Computed values

Within r2SCAN on HSE06 geometries, a complex of Zr-site Al and Hf-site Si in HfZrO₄ (space group Pc) (polar orthorhombic phase, Hf and Zr in alternate (001) planes, charge 0, spin 1/2, about C1 symmetry, nucleus: Si with 6 O at 1.74 to 1.86 Å, part of the defect, 1.79 Å from the atom with the most spin) (remark: a lower, rearranged state exists; the isotropic part lacks core polarization) is found to have a ²⁹Si isotropic hyperfine coupling constant of 29.3 MHz and an axial spin-dipolar term b of the ²⁹Si A-tensor (A∥ = a_iso + 2b) of -0.41 MHz.
gaseous HfCl3(OSiMe3) (name: trichloro(trimethylsiloxo)hafnium) was studied in binary-encounter-Bethe (BEB) theory on G0W0 levels//ωB97X-D3(BJ) (remark: not checked against measurements), where its total cross section for ionization by electron impact at 12 eV equals 0.216 Å², its total cross section for ionization by electron impact at 15 eV equals 3.25 Å², its total cross section for ionization by electron impact at 20 eV equals 10.2 Å², its total cross section for ionization by electron impact at 30 eV equals 19.4 Å², its total cross section for ionization by electron impact at 50 eV equals 26.6 Å² and its total cross section for ionization by electron impact at 70 eV equals 28.0 Å².
Within r2SCAN, Ti-site Ga in Ti₂CN (space group I4₁/amd) (atomically ordered alloy) (remark: not checked against measurements) is found to have a dissolution energy of Ga with elemental bulk Ga and Ti as reference states of 4.65 eV.
Within r2SCAN, anatase TiO2 (I41/amd) with Sb on 3.12% of the Ti sites (9.1×10²⁰ cm⁻³) (periodic array of neutral dopants, at the undoped r2SCAN lattice, no spin-orbit coupling) (remark: not checked against measurements) is found to have a free-electron-to-donor ratio n/ND of 1.
the reaction Rh(C2H4)2(Cp)* → Rh(C2H4)2* + (Cp)* on Rh(111) precovered with 7.6 CO per nm² (1.57 nm² cell) was studied in r2SCAN+rVV10//rev-vdW-DF2 (remark: the same calculation in rev-vdW-DF2 missed its lab check on clean surfaces' barriers; DFT didn't follow the whole path; the slab's lower magnetic state isn't used), where its ETS − EIS, with the adsorbed reactant as initial state equals 0.66 eV.
An In atom (bonded to 6 O; 3.75 Å from the defect) at an O vacancy holding one H (charge -1; as H on metal; the missing O was bonded to 2 In and 2 Zn; nearest metals In at 2.2 Å, In at 2.3 Å, Zn at 2.4 Å, Ga at 2.9 Å and Zn at 3.0 Å) in amorphous In-Ga-Zn-O (In:Ga:Zn = 2:1:3) was studied in r2SCAN (remark: not checked against measurements; a learned potential made the glass; it may ionize in a larger cell; metals trap two of the electrons, and in HSE06 such forms are almost never as stable as charge +1; without the cell's charged background, about 0.2 eV higher per unit of positive charge; with the core hole its sign may differ), where its In 1s XPS binding energy shift (initial-state approximation) referenced to the mean of all In sites in the defect-free film equals 0.34 eV and its initial-state In 1s core-level shift (CLS) from the same atom's binding energy in the pristine structure equals 0.03 eV.
Within ωB97X-D3(BJ), an intermediate of the gas-phase silylation Ir(acac)(cod) + SiH2Cl2 → Ir(SiHCl2)(cod) + Hacac (singlet, whose only reacting bonds are the old Ir-O and the new Ir-Si; Hacac: acetylacetone (enol), acac: acetylacetonate, cod: 1,5-cyclooctadiene) is found to have a scissile Ir–O bond distance of 2.07 Å, an Ir-O Mayer bond order (bond broken by the reaction) of 0.79, a scissile H–Si bond distance of 2.56 Å, a H-Si Mayer bond order (bond broken by the reaction) of 0.08, an Ir-Si bond distance (bond that forms during the reaction) of 2.31 Å and a MBO of the Ir–Si bond that forms in the reaction of 0.88.
Within r2SCAN, GaP (F-43m) with Mg on 6.25% of the Ga sites (1.5×10²¹ cm⁻³) (periodic array of neutral dopants, at the undoped r2SCAN lattice, no spin-orbit coupling) (remark: the same calculation in HSE06 missed its lab check) is found to have a theoretical shift in band-gap energy when the undoped host is given as many holes, balanced by a uniform negative background charge of 0.047 eV, a hole effective mass from the plasma frequency (undoped host in jellium, same p) of 0.488 m₀ and an unscreened plasma frequency ħω_p (undoped host, same hole density, compensating jellium) of 2.09 eV.
a single gas-phase pair of neutral Fe and Xe atoms (b = 0 trajectory on the lowest electronic state found, as a function of relative translational energy) was studied in scalar-relativistic CCSD(T) (remark: not checked against measurements; less sure, as one determinant describes the pair poorly), where its minimum approach distance at an energy of 1 eV equals 2.549 Å and its minimum approach distance at an energy of 100 eV equals 1.117 Å.
Within r2SCAN molecular dynamics, the recoil ejection of MoCl3 from the surface of monolayer of MoS2, then modified (added Cl: 2.9 per nm²) (kick along the outward normal to the group MoCl3 as a whole, which has 2 Mo-S bonds to the surface and whose Mo lies 2.06 Å below the highest atom, 1.40 nm² cell at 0 K, one trajectory after a recoil of 1.534 eV, the departing fragment being the kicked atoms with any ligands that hung on them, less any that have broken away) is found to have a force pulling the departing fragment back at t = 45.73 fs of 1.66 eV/Å, a force pulling the departing fragment back at t = 117.92 fs of 1.28 eV/Å and a force pulling the departing fragment back at t = 245.32 fs of -0.39 eV/Å.
A Ga atom (bonded to 4 O; 3.13 Å from the defect) at an O vacancy holding one H (charge +1; as H on metal; the missing O was bonded to 3 Ga; nearest metals Ga at 1.6 Å, Ga at 2.8 Å, Ga at 2.9 Å, In at 3.1 Å and Ga at 3.5 Å) in amorphous InGaO_x (In/Ga = 1/2) was studied in r2SCAN (remark: such values missed their lab check; a learned potential made the glass; the sign means little, as η is near 1), where its ⁷¹Ga quadrupolar coupling constant C_Q equals 17.4 MHz and its EFG tensor asymmetry equals 1.
Within LAK ΔSCF on r2SCAN geometries, an O atom (neighbours In at 2.14 Å (which has 6 O), In at 2.16 Å (6 O), In at 2.16 Å (6 O), In at 2.20 Å (6 O)) in In₂O₃ in the amorphous state (non-defective cell, melt-quench realization 5) (remark: not checked against measurements; a learned potential made the glass) is found to have a XPS chemical shift ΔEb of the O 1s level relative to its mean in the defect-free film of 0.42 eV.